Simulation summary

crystal  theory  remark  ΔE_diss(0 K) [eV]
gas-phase dissociation ZrCpMe3 → ZrCpMe2 + CH3  B2GP-PLYP-D3(BJ)//ωB97X-D3(BJ)  not checked against measurements  3.07